At the DFT-PBEsol level, Cs6KNaS4 in I-42m (remark: doubtful: the cell and its end members may not have kept one structure) shows an energy of mixing from Cs3KS2 and Cs3NaS2 in the P-4m2 structure of -1.54 meV/atom.